Zr2Si (space group P4/nmm) | LDA | calculated band gap 0.00 eV; vs measured: Zr2Si (tetragonal, I4/mcm): band gap 0 eV (metallic, no gap)
rhombohedral ordered Al0.5Ga0.5N (space group R3m), 2 + 2 superlattice | PBEsol | calculated band gap 2.53 eV
rhombohedral Zr3Ta3AlIr (space group R3), 1 + 1 superlattice | HSE03 | calculated band gap 0.00 eV
orthorhombic NbVC2 (space group Pmmn), 2 + 2 superlattice | HSE06 | calculated band gap 0.00 eV